DFT results

* electron ionization of gaseous CoCl2(OH2) with neutral loss of CoCl2 to leave H2O⁺ and 2 free electrons: PBE0-D3(BJ)//ωB97X-D3(BJ) (remark: not checked against measurements) thermochemical threshold Eth(0 K) 13.10 eV
* the gas-phase dissociative ionization e⁻ + SbH2(SiH3) → SbH(SiH3) + H⁺ + 2 e⁻: r²SCAN-D4//ωB97X-D3(BJ) (remark: not checked against measurements) thermochemical threshold Eth(0 K) 16.31 eV
* electron-impact fragmentation of GeCl2(PH3) gas into the anion GeCl2⁻ and the cation PH3⁺: B2GP-PLYP-D3(BJ)//ωB97X-D3(BJ) (remark: not checked against measurements) thermochemical threshold Eth(0 K) 8.71 eV
* fragmentation of an isolated Co(CO)2(NO)(N2) molecule into Co(CO)(NO)(N2)⁻ and CO upon electron attachment: B2GP-PLYP-D3(BJ)//ωB97X-D3(BJ) (remark: not checked against measurements; the double hybrid and the other functionals disagree) thermochemical threshold Eth(0 K) 0.89 eV
* electron-attachment-induced fragmentation of vapor-phase CoI2 into CoI⁻ and neutral I: B2GP-PLYP-D3(BJ)//ωB97X-D3(BJ) (remark: not checked against measurements; a ground state's spin is unsure) thermochemical threshold Eth(0 K) 1.61 eV
* the gas-phase ion-pair formation e⁻ + TiOCl → TiCl⁺ + O⁻ + e⁻: ωB97M-V//ωB97X-D3(BJ) (remark: not checked against measurements; unsure, as CCSD(T) disagrees) thermochemical threshold Eth(0 K) 12.32 eV
* electron-impact cracking of GeHF3 gas to GeF3⁺ + H + 2e⁻: B2GP-PLYP-D3(BJ)//ωB97X-D3(BJ) (remark: not checked against measurements) thermochemical threshold Eth(0 K) 13.66 eV
* gas-phase ion-pair dissociation e⁻ + Hf(O)H2 → Hf(O)H⁺ (rearranged) + H⁻ + e⁻: r²SCAN-D4//ωB97X-D3(BJ) (remark: not checked against measurements) thermochemical threshold Eth(0 K) 9.63 eV
* the gas-phase dissociative ionization e⁻ + ReOF → ReF + O⁺ + 2 e⁻: CCSD(T)//ωB97X-D3(BJ) (remark: not checked against measurements; some of this molecule's thresholds have a large triples correction; a ground state's spin is unsure) thermochemical threshold Eth(0 K) 20.13 eV
* gas-phase ion-pair formation e⁻ + MoO(NMe2) → MoO⁺ + NMe2⁻ + e⁻: ωB97M-V//ωB97X-D3(BJ) (remark: not checked against measurements; a ground state's spin is unsure) thermochemical threshold Eth(0 K) 10.63 eV
* electron-impact polar dissociation of Pd(CO) gas to Pd⁻ + CO⁺: B2GP-PLYP-D3(BJ)//ωB97X-D3(BJ) (remark: not checked against measurements) thermochemical threshold Eth(0 K) 15.55 eV
* the gas-phase dissociative electron attachment e⁻ + AlMe2(SiMe3) → AlMe(SiMe3) + CH3⁻: ωB97M-V//ωB97X-D3(BJ) (remark: not checked against measurements) thermochemical threshold Eth(0 K) 3.45 eV
* the gas-phase dissociative electron attachment e⁻ + HfCpF → HfF + Cp⁻: ωB97M-V//ωB97X-D3(BJ) (remark: not checked against measurements; spin-contaminated) thermochemical threshold Eth(0 K) 2.48 eV
* electron-impact fragmentation of Pd(CO)4 gas into the anion Pd(CO)3⁻ and the cation CO⁺: ωB97M-V//ωB97X-D3(BJ) (remark: not checked against measurements) thermochemical threshold Eth(0 K) 13.98 eV
* the gas-phase dissociative ionization e⁻ + AlHI → AlI + H⁺ + 2 e⁻: r²SCAN-D4//ωB97X-D3(BJ) (remark: not checked against measurements) thermochemical threshold Eth(0 K) 15.41 eV
* gas-phase ion-pair formation e⁻ + GeCl3(acac) → GeCl3⁻ + acac⁺ (rearranged) + e⁻, acac: acetylacetonato: PBE0-D3(BJ)//ωB97X-D3(BJ) (remark: not checked against measurements) thermochemical threshold Eth(0 K) 7.49 eV
* dissociative electron attachment to gas-phase SiF2Cl yielding Cl⁻ and SiF2: CCSD(T)//ωB97X-D3(BJ) (remark: not checked against measurements) thermochemical threshold Eth(0 K) -0.94 eV
* gas-phase dissociative electron attachment e⁻ + HfCpH2 → HfH2⁻ + Cp: ωB97M-V//ωB97X-D3(BJ) (remark: not checked against measurements) thermochemical threshold Eth(0 K) 4.22 eV
* appearance of H⁺ from gaseous GaH(NH2) under electron impact (co-products: Ga(NH2) + 2 e⁻): ωB97M-V//ωB97X-D3(BJ) (remark: not checked against measurements) thermochemical threshold Eth(0 K) 14.70 eV
* gas-phase dissociative electron attachment e⁻ + iPrNH2 → (CH3)2CNH2⁻ + H, parent molecule: isopropylamine: B2GP-PLYP-D3(BJ)//ωB97X-D3(BJ) (remark: not checked against measurements) thermochemical threshold Eth(0 K) 4.03 eV
* gas-phase dissociative electron attachment e⁻ + AsH2Ph → AsH2 + Ph⁻: CCSD(T)//ωB97X-D3(BJ) (remark: not checked against measurements) thermochemical threshold Eth(0 K) 1.99 eV
* gas-phase dissociative electron attachment e⁻ + Mo(EtCp)(CO)2(NO) → Mo(EtCp)(CO)(NO)⁻ + CO: r²SCAN-D4//ωB97X-D3(BJ) (remark: not checked against measurements) thermochemical threshold Eth(0 K) 0.92 eV
* the gas-phase dissociative electron attachment e⁻ + SeCl(NH2) → SeCl + NH2⁻: PBE0-D3(BJ)//ωB97X-D3(BJ) (remark: not checked against measurements) thermochemical threshold Eth(0 K) 2.04 eV
* the gas-phase dissociative ionization e⁻ + SeCl(SMe) → SeCl⁺ + SMe + 2 e⁻: CCSD(T)//ωB97X-D3(BJ) (remark: not checked against measurements) thermochemical threshold Eth(0 K) 11.75 eV